the elementary step C2H5* + * → CH3* + CH2* on Si-terminated TiSi2(111) in the C54 phase was studied in rev-vdW-DF2 (remark: not checked against measurements), where its reaction energy relative to isolated adsorbed species, without coadsorbate interactions equals 0.29 eV.
Within r2SCAN + T-matrix and Boltzmann transport, Fe on Si's site in 4H-SiC (space group P63mc) (4H polytype, hexagonal (h) Si site, charge +1, 1 unpaired electron, no free-carrier scattering, 1e20 defects/cm³, averaged over directions) (remark: this method missed its lab check on dopants that give free carriers; the defect's scattering is probably a little low; leaves out scattering by the defect's spin or reorientation) is found to have a κ_L at 200 K of 428 W/m-K, a κ_L at 400 K of 164 W/m-K and a κ_L at 600 K of 107 W/m-K.
Within r2SCAN meta-GGA, a Zn atom (bonded to 4 O at 1.93 to 2.08 Å) in a-In–Ga–Zn–O with cation ratio In:Ga:Zn = 2:1:2 (quenched, defect-free, sample ID 3) (remark: such values missed their lab check; a learned potential made the glass; the sign means little, as η is near 1) is found to have a nuclear quadrupole coupling constant C_Q of ⁶⁷Zn of -25.5 MHz and an asymmetry parameter of the nuclear quadrupole interaction of 0.90.
a Pbcn HfO2 (100) slab in vacuum (8 cation layers) (indices defined for lattice constants 4.9, 5.7, 5.2 Å, nothing adsorbed) was studied in one-shot HSE06 on r2SCAN+rVV10 orbitals and geometries (remark: this method missed its lab check; the k-mesh can miss a band edge), where its E_vac − E_VBM(bulk) averaged over both surfaces equals 8.88 eV.
Within LAK + Landauer transport, C at the Σ9 symmetric tilt GB in bcc Mo with boundary plane (114) and tilt axis [1-10] (interstitial, 1.19 solute atoms/nm²) (remark: the same calculation in r2SCAN missed its lab check on pure metals' clean boundaries) is found to have an impurity-induced excess boundary resistance (resistance × area) of -0.021 fΩ m², an area-specific resistance of 0.935 fΩ m², a mean electron reflectance of 52.6 % and a Landauer conductance per unit area of 0.5622 ×10¹⁵ S/m².
the monoclinic P21/c phase of Hf0.5Zr0.5O2 with 12.5% substitutional P on the cation sublattice, compensated by vacancies on 3.12% of the same sublattice (zero pressure, one Zr14Hf13P4O64 SQS) was studied in HSE06 hybrid DFT (remark: not checked against measurements), where its computed E_g (counting any defect levels) equals 5.11 eV.
Within B2GP-PLYP-D3(BJ)//ωB97X-D3(BJ), the gas-phase ion-pair formation e⁻ + LaH(OMe)2 → LaH(OMe)⁺ + OCH3⁻ + e⁻ (remark: not checked against measurements) is found to have a thermochemical onset at 0 K of 8.45 eV.
Within r2SCAN+rVV10, the reaction C6H6N* + H* → aniline at a full inhibitor layer of aniline (bound by aniline + OH* → C6H6N* + H2O; 4.3 per nm²) on non-crystalline InGaZnO4 with 6.9 surface OH groups per square nanometer (1.16 nm² surface unit cell) (remark: one patch of a glass that a learned potential made; the slab has a lower form) is found to have a H–N separation at the saddle point for the bond that forms of 1.34 Å, a d_TS(O–H) of the bond cleaved in the reaction of 1.22 Å, a shorter of the two scissile nitrogen–zinc bond distances at the transition state of 1.97 Å, a longer of the two scissile N–Zn bond lengths in the TS geometry of 3.07 Å, a lower bound on ν_imag of the transition state of 1022 cm^-1 and a zero-point energy correction to the activation energy of -0.13 eV.
an O vacancy near the SiO2/Si0.75Ge0.25(001) interface, with Si0.75Ge0.25 strained to Si (0.2 Å into the Si0.75Ge0.25 from interface 2, at a site bonded to 2 Si, Fermi level at the VBM of Si0.75Ge0.25, against O2 molecules) was studied in HISS (remark: one site in one model; not checked against measurements), where its defect formation energy in charge state +2 equals 7.55 eV and its defect formation energy in charge state 0 equals 5.71 eV.
Within r2SCAN on HSE06 geometries, the As-F pair (AsSi–FO) in quartz (SiO2) (space group P3221) (charge +1, spin 1/2, about C1 symmetry, nucleus: O with 1 Si at 1.67 Å and 1 As at 1.71 Å, 1.71 Å from the atom with the most spin) (remark: this charge is never the stable one; in a test radical the isotropic part was over 25% off the all-electron value) is found to have a ¹⁷O Fermi contact term of -36.6 MHz and an anisotropic ¹⁷O hyperfine coupling constant b (A∥ = a + 2b) of -29.4 MHz.
the aqueous equilibrium [Pt(H2O)4]²⁺ + C2H7NO ⇌ [Pt(C2H7NO)(H2O)2]²⁺ + 2 H2O (ligand, in any protonation state: ethanolamine) was studied in ωB97M-V/SMD//B3LYP-D4 with no outer waters (remark: this method missed its lab check; the method's mean absolute error on like measurements is 8.1 log units), where its log10 of the association constant at 25 °C equals 18.5 and its standard reaction Gibbs energy at 25 °C equals -105.5 kJ mol⁻¹.
adsorbed SiCl2CH3 on Co/Si-terminated CoSi(100) was studied in RPBE//rev-vdW-DF2 (remark: the same calculation in rev-vdW-DF2 missed its lab check), where its ΔE_f [CH4(g)/SiH4(g)/HCl(g)/H2(g) reference] equals -1.63 eV.
a germanium dangling bond back-bonded to three germanium atoms near the interface of GeO2 with Ge(001) (located in Ge, interface 2 at a distance of 1.4 Å) was studied in r2SCAN meta-GGA (remark: one site in one model; the same calculation in HSE06 failed its lab check on Si and SiC), where its U_eff = E(q+1) + E(q−1) − 2E(q) at q = 0 equals 0.39 eV.
A Ga atom (with a share of the trapped electrons; neighbours O at 1.86, 1.90 and 1.93 Å; nearest metal Ga at 2.80 Å; 1.54 Å from the defect) at an O vacancy (charge 0; the missing O was bonded to 2 Ga and 2 Zn; nearest metals Ga at 1.5 Å, Ga at 1.7 Å, Zn at 2.5 Å, Zn at 2.6 Å and Ga at 3.3 Å) in Ga-Zn-O in the amorphous phase (Ga:Zn at. ratio 5:1) was studied in LAK on r2SCAN geometries (remark: such values missed their lab check; a learned potential made the glass; the sign means little, as η is near 1), where its ⁷¹Ga quadrupole coupling constant (C_Q) equals -12.1 MHz and its asymmetry parameter of the nuclear quadrupole interaction equals 0.91.
interstitial H near the interface of Si3N4 on the polar faces of Al0.25Ga0.75N (5.0 Å into the amorphous Si3N4 from interface 1, the metal face, (0001), of Al0.25Ga0.75N against Si3N4, bonded to 1 N at charge +1, bonded to 1 Si at charge -1) was studied in TASK (remark: one site in one model; its depth differs with its charge; the same calculation in HSE06 missed its lab check), where its Fermi level position above the Al0.25Ga0.75N VBM where the stable charge state changes between +1 and -1 equals 2.71 eV.
H interstitial in an amorphous In-Ga mixed oxide (In:Ga = 1:2 by moles of metal) (hydroxyl on Ga and In (O–metal distances 1.92 and 2.10 Å in that order), charge +1, closest O to H outside the hydroxyl at 2.31 Å) was studied in r2SCAN meta-GGA (remark: a learned potential made the glass; this method's wavenumbers just missed their lab check), where its ν_O-H (harmonic) equals 3644 cm^-1, its bond length d(O-H) equals 0.971 Å and its Bader atomic charge of H equals 0.61 e.
the reaction CH3CHCHC* → CH2CHCHC* + H* on Al-terminated Al3Ti(110) was studied in r2SCAN+rVV10//rev-vdW-DF2 (remark: not checked against measurements), where its reaction energy relative to isolated adsorbed species, without coadsorbate interactions equals 0.31 eV.
Within rev-vdW-DF2, Rh(111) under a methylated silica monolayer that faces it with 2 methyl groups and 2 hydroxyl groups per Si8O12 cell (model low-k dielectric) (remark: not checked against measurements; an idealized interface) is found to have a work of adhesion of 0.217 J/m².
Within rev-vdW-DF2, Al in place of one Pd atom in the top plane of the Pd(111) surface is found to have a z(Al) − z(top atoms of clean surface) of -0.19 Å, a distance of Al from the ideal lattice position of 0.19 Å, a closest aluminum–palladium contact distance of 2.60 Å, a Bader net atomic charge Q(Al) of 1.62 e and a largest host-lattice atomic displacement u_max of 0.06 Å.
gaseous AlMe2(SH) (name: dimethyl(sulfanyl)aluminium) was studied in ωB97X-D3(BJ), where its zero-point energy equals 2.209 eV.
single Cd adatom on freestanding single-layer h-BN with an N-centred tetravacancy (central N and its three neighbours removed) was studied in rev-vdW-DF2 on r2SCAN+rVV10 geometries (remark: the same calculation in r2SCAN+rVV10 missed its lab check), where its binding energy at the most stable site, relative to the free atom (positive = bound) equals 2.65 eV and its energy at the most stable site relative to an adatom on the pristine sheet equals -2.52 eV.
polar orthorhombic (Pca21) ZrO2 with La on 6.25% of the cation sites, Ti on 3.12% of the cation sites and compensating vacancies on 1.56% of the O sites (stress-free, one quasi-random Zr29La2TiO63 cell, uniform polarization reversal through the tetragonal structure) was studied in HSE06 on r2SCAN+rVV10 geometries (remark: not checked against measurements), where its activation barrier for ferroelectric switching equals 18.4 meV per formula unit.
La3Nb2N6 (space group I4/mmm) (r2SCAN structure) was studied in r2SCAN with spin–orbit coupling + Boltzmann transport with a constant relaxation time (remark: the same calculation in r2SCAN missed its lab check on Hall coefficients for a constant mean free path; so anisotropic that a polycrystal's value can lie far from the mean; numerically unsure, as it hardly conducts in one direction), where its ordinary R_H (B ∥ a, B → 0, 295 K) equals -5.95 ×10⁻¹⁰ m³/C, its 295 K low-field ordinary Hall coefficient (B along c, electrons negative, holes positive) equals -11.8 ×10⁻¹⁰ m³/C and its orientationally averaged weak-field ordinary Hall coefficient at 295 K equals -7.91 ×10⁻¹⁰ m³/C.
Within rev-vdW-DF2//r2SCAN+rVV10, SiCl4 adsorbed on InP(100)-(2×2), ending in P dimers with one H each (coverage 0.72 per nm², reacted: split into SiCl3 (on P) and Cl (on In), 1 Si-Cl bond opened) (remark: not checked against measurements; other products may be lower) is found to have a reaction energy for chemisorption from the gas, with reaction at the surface (negative = exothermic) of -0.69 eV.
CCHCHCHC_ads on ruthenium (0001) was studied in RPBE//rev-vdW-DF2 (remark: the same calculation in rev-vdW-DF2 missed its lab check), where its formation energy ΔE_f with respect to gaseous CH4 and H2 equals 5.60 eV.
gaseous V(O)Me2⁺ (singlet, cation of: dimethyloxovanadium) was studied in ωB97X-D3(BJ), where its distance between V and O equals 1.523 Å, its centre-to-ligand V–C distance equals 1.935 Å, its ∠C–V–C equals 89 degrees and its angle C-V-O equals 103 degrees.
Within HSE06 hybrid DFT, a Ga antisite on the N site (GaN) in alpha-GaN (minimum-energy configuration at every charge state) (remark: not checked against measurements) is found to have a P_min (q = 0), lowest principal value of the elastic dipole tensor P_ij (P > 0 for expansion) of 19.6 eV, an intermediate eigenvalue of the elastic dipole tensor in charge state 0 (positive for lattice expansion) of 19.6 eV and a highest principal component of the elastic dipole tensor, P_max (charge state 0, positive for expansion of the host) of 29.9 eV.
Within ωB97M-V//ωB97X-D3(BJ), the gas-phase dissociation HfF(NMe2)2 → Hf(NMe2)2 + F (remark: not checked against measurements) is found to have a bond dissociation energy at 0 K of 6.65 eV.
A Cl atom (bonded to 3 Cu of the surface) of reacted Si2Cl6 (split into Cl5Si2 (on Cu) and Cl (on Cu)) on Cu(111) (clean surface) (coverage 1.14 × 10¹⁴ cm⁻²) was studied in PBEsol ΔSCF on r2SCAN+rVV10 geometries (remark: not checked against measurements; other products may be lower), where its BE(Cl 2p3/2) + Φ(adsorbate-free surface) − BE(Cl 2p3/2, Cl bonded to Si in Si2Cl6 gas) equals -3.14 eV.
Si-terminated hexagonal MoSi2(10-11) with adsorbed MoOCl2 was studied in detailed balance with unit sticking on rev-vdW-DF2 (remark: this method missed its lab check on binding energies), where its log10 of the thermal desorption rate constant k_des in s⁻¹ at 200 °C equals -26.2, its log10 of the thermal desorption rate constant k_des in s⁻¹ at 300 °C equals -18.4 and its log10 of the thermal desorption rate constant k_des in s⁻¹ at 400 °C equals -12.9.
Within r2SCAN+rVV10, the etch step (*Si)2SiCl2 + Cl(g) → (*Si)SiCl3 + *Si• (Cl• breaking the Si-Si back bond; once the site has reacted with 1 HCl) on Si(111), with one H on each top Si atom (1.15 nm² cell) (remark: the path was followed in a higher electronic state) is found to have a new silicon–chlorine bond length in the product of 2.06 Å.
Within binary-encounter-Bethe (BEB) theory on Hartree-Fock orbitals with an ωB97M-V threshold, gaseous InH2Me (name: dihydrido(methyl)indium) (remark: not checked against measurements) is found to have a maximum total ionisation cross section by electron impact of 8.04 Å² and an energy of the electron-impact ionisation cross-section maximum of 72 eV.